O<sub>4</sub>VW [No. 65] by DFT (PBE) → total magnetic moment per atom 0.4 μB per atom
Mn2TeSe [P3m1], spins alternating (11-20) planes by DFT (PBE) → total magnetic moment per atom 0.0 μB per atom
Co<sub>3</sub>IrRh<sub>2</sub> [No. 8] by r2SCAN meta-GGA → total magnetic moment per atom 1.3 μB per atom
Nb<sub>3</sub>O<sub>8</sub>V [No. 65], -3% [010] uniaxial strain by HSE06 hybrid DFT (remark: not the ground state) → total magnetic moment per atom 0.3 μB per atom